Within vdW-DF2, COS adsorbed on Ru(0001), with a full layer of H in fcc hollows (coverage 0.99 per nm², intact) (remark: partly dissociated, with a bond stretched by over 18%; at best metastable, as a reacted form is lower in r2SCAN+rVV10) is found to have a shortest bond from adsorbate C to surface Ru of 2.09 Å.